Compound	Symmetry	Case	Theory	Remark	Result	experiment
orthorhombic O3Sc2	Pbcn, orthorhombic	-	PBEsol	-	static permittivity 25.4	O3Sc2 (bixbyite, Ia-3): static permittivity = 14
rhombohedral Br6Pb2Sn	R-3m, rhombohedral	2 GPa	r²SCAN+rVV10	-	lattice constant a 4.276 Å; lattice constant c 54.19 Å; density 5.879 g/cm³; mean distance to the nearest neighbour 2.989 Å; shortest distance from Br to its first shell of neighbours 2.962 Å; longest distance from Br to its first shell of neighbours 3.003 Å	-
orthorhombic AlAs3Ga2	C2221, orthorhombic	-	r2SCAN	without LO-TO splitting	top optical phonon 368 cm⁻¹	-
tetragonal Si3Sn	P-4m2, tetragonal	-	LDA	doubtful: the gap is so narrow that the bands may be crossed or inverted	theoretical band gap 0.11 eV	-
orthorhombic MgPb3S4	Amm2, orthorhombic	-	LDA	-	volume 22.9 Å³ per atom	-
hexagonal AlB2N3	P63mc, hexagonal	-	GLLB-SC	-	theoretical band gap 6.54 eV	-
tetragonal As2ScTi2Zr	I4mm, tetragonal	-	HSE06	-	energy of formation -1.13 eV per atom	-
Hg3Mg5S5Se3	P3m1	-	PET-MAD-S 1.6 (machine-learned potential)	-	bulk modulus 53 GPa	-
monoclinic InS3Sc	P21/m, monoclinic	[010] axis strained uniaxially by +1.5%	rVV10	-	theoretical band gap 1.48 eV	-
rhombohedral AlCl6Ru	R-3m, rhombohedral	[0001] axis strained uniaxially by +2%	sX-LDA	not the ground state	largest spin moment on one atom 0.987 μB	-
trigonal CdPbS3Sn	P3m1, trigonal	-	MACE-MPA-0 (machine-learned potential)	-	bulk modulus 56 GPa	-
alpha-HgS	-	-	HISS	-	theoretical band gap 2.99 eV	band gap = 2.1 eV (red form)